DFT (PBEsol) predicts that vacancy-ordered double perovskite Rb2SnBr6 (Fm-3m) (on the lattice of Cs2SnBr6) has a birefringence (extraordinary less ordinary index) of 0.000.

DFT (PBE) gives zinc-blende cadmium sulfide (P = 4 GPa) a birefringence (extraordinary less ordinary index) of 0.000. In the lab, CdS (hexagonal, P63mc) at ambient pressure shows a size of the birefringence of 0.023 (at 589 nm).